Q: What does HSE give for a Ga–Al defect pair (Ga<sub>Sn</sub>–Al<sub>Sn</sub>) in tetragonal rutile SnO<sub>2</sub> (lowest-energy configuration for each charge state) (remark: the pair may not be bound; not checked against measurements)?
A: The lowest principal value of the elastic dipole tensor for q = -2, E<sub>F</sub> = E<sub>VBM</sub> (positive = expansive) is -20.5 eV, the middle of the three eigenvalues of the elastic dipole P, charge state q = -2, Fermi level pinned at the VBM, P > 0 for expansion is -12.4 eV and the elastic dipole tensor, max. principal value (q = -2, E<sub>F</sub> at VBM, > 0 for expansion) is -12.0 eV.

Task: estimate the rev-vdW-DF2//r2SCAN+rVV10 result for the removal of one surface atom as CoCl3(g) on (111) surface of CoSi<sub>2</sub>, terminated by a Si-Co-Si trilayer and initially bare, after adsorbing 16.4 Cl per square nanometre (1.10 nm^2 surface supercell) (remark: not checked against measurements; a rebuilt layer, which a real surface needn't reach; an upper bound; r2SCAN+rVV10's magnetism here may be an artefact).
Answer: energy of removal at the most favourable site found, using surface ligands where any are needed 3.06 eV

Task: estimate the rev-vdW-DF2 result for the reaction Ru(Me-amd)2(CO)2* → Ru(Me-amd)(CO)2* + Me-amd* on Ru(10-15) precovered with 5.9 CH3 per nm² (1.69 nm² cell, Me-amd: N,N'-dimethylacetamidinate) (remark: the layer rearranges into a higher form than its reference, and a lower one may exist; the search may have missed a lower arrangement of the layer).
Answer: ruthenium-nitrogen distance in the activated complex (bond being broken) 2.77 Å, magnitude of the imaginary frequency at the transition state in the rigid-slab approximation 85 1/cm, net QTAIM charge on the adsorbate in the transition state -1.01 e and ΔE<sub>ZPE</sub>‡ for the forward reaction -0.01 eV

Q: What does rev-vdW-DF2 give for atomic B on the Rh(100) surface (1.7 B atoms/nm², most stable site)?
A: The height of B relative to the top atomic plane of the clean surface is 0.45 Å, the d<sub>min</sub>(B–Rh) is 2.04 Å and the B Bader charge is 0.21 e.

Task: estimate the HSE result for an added W atom (bonded to 6 O at 1.76 to 2.67 Å; 1.1 Å into the bixbyite In2O3 from the interface) at W on In's site with added H (charge +4; at the interface) in a stack of amorphous Al<sub>2</sub>O<sub>3</sub> on cubic bixbyite In<sub>2</sub>O<sub>3</sub>(001) (remark: one small model of the interface; includes a wider rearrangement of the stack).
Answer: q_W (IAO, ground state) 2.06 e

Q: What does GGA-PBEsol give for a single Mg adatom on Pd(111) (remark: the same calculation in r2SCAN+rVV10 missed its lab check on metal adatoms)?
A: The E<sub>ads</sub> (vs. isolated atom, negative = bound) is -3.016 eV.

Task: estimate the HSE result for an O vacancy with added N near the interface of monoclinic HfO2(001) on amorphous SiO2 (5.9 Å into the monoclinic HfO2 from interface 1) (remark: one site in one model; shallow levels aren't counted; a nearby site is lower; a lower state of another sort isn't counted; a more oxidized form may be more stable).
Answer: stable charge state with the Fermi level at the VBM of monoclinic HfO<sub>2</sub> 5 e and stable charge with the Fermi level at the CBM of monoclinic HfO<sub>2</sub> -1 e

Q: What does rev-vdW-DF2 give for SiH<sub>3</sub>N(CH<sub>3</sub>)<sub>2</sub> on Si-terminated tetragonal WSi<sub>2</sub>(112) with 12.9 preadsorbed O atoms per nm² (cell cross-section 1.24 nm^2) (remark: the surface itself rearranges; may include a further rebuilding of the surface)?
A: The shortest N-Si distance (adsorbate N, surface Si) is 1.99 Å, the carbon–nitrogen bond length in the adsorbate is 1.50 Å, the nitrogen–silicon bond length in the adsorbate is 1.86 Å and the longest silicon-hydrogen bond length in the adsorbate is 1.49 Å.

Task: estimate the DD-PBE0 on HSE06 geometries result for a Zn–Cd defect pair (Zn<sub>Ga</sub>–Cd<sub>Ga</sub>) in wurtzite GaN (charge 0, spin 1, about C1 symmetry, nucleus: Ga with 4 N at 1.93 to 1.95 Å, 1.93 Å from the atom with the most spin, mean of 2 alike) (remark: the isotropic part lacks core polarization).
Answer: A<sub>iso</sub>(⁶⁹Ga) -42.4 MHz and Ga-69 dipolar hyperfine constant A<sub>dip</sub> (A∥ = A<sub>iso</sub> + 2A_dip) -0.82 MHz

Q: What does r²SCAN give for interstitial H in sphalerite ZnSe (charge state -1)?
A: The average Bader charge of 2 Zn atoms 1.8 Å from the defect center is 0.83 e, the average Bader charge of 2 Zn atoms 2.5 Å from the defect center is 0.82 e, the average Bader charge of 5 Se atoms 2.9 Å from the defect center is -0.80 e, the Bader charge of one Se atom 3.0 Å from the defect center is -0.80 e, the Bader charge of one Se atom 4.6 Å from the defect center is -0.80 e and the Bader charge of one Se atom 4.7 Å from the defect center is -0.80 e.

Task: estimate the GGA-PBEsol result for oxygen atoms inserted at random interstitial positions in Ni<sub>3</sub>Al (Pm-3m, no. 221) (2.9 per 100 host sites, ferromagnetic initial configuration) (remark: any ferromagnetism of this host is weak, and may not be real).
Answer: mean absolute value of the on-site magnetic moments m<sub>i</sub> 0.13 μB and maximum magnitude of the on-site magnetic moment 0.23 μB

Task: estimate the transition-state theory on RPBE//r2SCAN+rVV10 result for the ligand transfer F* + SiCl(CH3)3 → Cl* + SiF(CH3)3, which hands Cl to a top Al atom (originally bonded to 2 O and 2 F) on am-Al<sub>2</sub>O<sub>3</sub> with 7.2 F per nm² of surface (1.11 nm^2 surface supercell) (remark: r2SCAN+rVV10 missed its lab check on barriers; one patch of a glass that a learned potential made; the barrier may be largely the molecule's release from another site; the surface is metastable, as it has a lower form).
Answer: log10 r (r in s⁻¹ per free site) from the gas phase at 1 Torr, 150 °C -12.1, log10 r (r in s⁻¹ per free site) from the gas phase at 1 Torr, 250 °C -9.8, log10 r (r in s⁻¹ per free site) from the gas phase at 1 Torr, 350 °C -8.2, log10 k<sub>ads</sub>→TS (s⁻¹) at 150 °C, adsorbed state as reactant -1.5 and log10 k<sub>ads</sub>→TS (s⁻¹) at 250 °C, adsorbed state as reactant 1.0

Q: What does DD-PBE0 on HSE06 geometries give for an O–Nb defect pair (O<sub>i</sub>–Nb<sub>Zr</sub>) in monoclinic ZrO<sub>2</sub> (charge 0, spin 1/2, about C1 symmetry, nucleus: O with 2 O at 2.03 to 2.31 Å and 3 Zr at 2.12 to 2.36 Å, part of the defect and with the most spin) (remark: this charge is never the stable one)?
A: The ¹⁷O A<sub>iso</sub> is -54.3 MHz, the anisotropic ¹⁷O hyperfine coupling constant b (A∥ = a + 2b) is -93.4 MHz, the C<sub>Q</sub>(¹⁷O) is -8.14 MHz and the integrated spin magnetization in the atom's Voronoi volume is 0.577 electrons.

Task: estimate the HSE06-D3(BJ)//r2SCAN+rVV10 result for the etch step (*Si)3SiCl + NH3(g) → (*Si)3Si(NH2) + HCl(g) (NH3 replacing Cl) on Si(111) with a single chlorine atom chemisorbed on each first-layer silicon atom (supercell cross-section 1.15 nm²) (remark: r2SCAN+rVV10 missed its lab check on barriers).
Answer: reaction barrier measured from the adsorbed initial state 0.96 eV, ΔE<sub>TS</sub> vs. isolated reactants 0.84 eV, reverse activation energy relative to the adsorbed products 0.68 eV and overall activation energy (maximum energy rise from any state to any later state, desorption included) 0.96 eV

Q: What does r²SCAN give for N at a Σ = 13 (510)[001] symmetric tilt GB in body-centred cubic W (1 solute atom per 0.77 nm²) (remark: only its sign was checked against measurements)?
A: The free-surface minus interface segregation energy per solute atom (Rice-Wang, negative = embrittling), with the solute at its as-cleaved surface site is -1.19 eV and the change in work of separation per area, solute retained at the site exposed by cleavage is -0.25 J m⁻².

Task: estimate the transition-state theory with Eckart tunneling on PW6B95-D3(BJ)//ωB97X-D3(BJ) result for the homogeneous gas-phase protolytic reaction between InH<sub>2</sub>(CH<sub>3</sub>) and H<sub>2</sub> producing InH<sub>3</sub> and CH<sub>4</sub> (remark: the same calculation in ωB97M-V missed its lab check on rates).
Answer: log₁₀ of the second-order rate constant (cm³ molecule⁻¹ s⁻¹) in the infinite-pressure limit at 100 °C -31.5, log₁₀ of the second-order rate constant (cm³ molecule⁻¹ s⁻¹) in the infinite-pressure limit at 200 °C -27.7, log₁₀ of the second-order rate constant (cm³ molecule⁻¹ s⁻¹) in the infinite-pressure limit at 300 °C -25.0 and log₁₀ of the second-order rate constant (cm³ molecule⁻¹ s⁻¹) in the infinite-pressure limit at 400 °C -23.1